Computed values

When an O atom (neighbours Ga at 1.86 Å (which has 4 O), Zn at 2.04 Å (4 O), Zn at 2.12 Å (4 O), In at 2.34 Å (6 O)) in amorphous InGaZnO4 of low density (4.75 g/cm³) (defect-free, quenched sample 8, 1 eV broadening, energy scale calibrated to ZnO's measured peak) is calculated with r2SCAN with half a core hole (remark: such values missed their lab check; a learned potential made the glass), the O K-edge XANES onset energy at σ = 0.25 Mb is 531.46 eV, the centroid energy of the O K-edge absorption spectrum between 528 and 548 eV is 538.90 eV, the O K-edge XAS peak position (1st of 3 peaks) is 533.3 eV, the O K-edge absorption peak energy (2nd of 3 peaks) is 537.1 eV and the hν at O K-edge XAS peak 3 of 3 is 542.7 eV.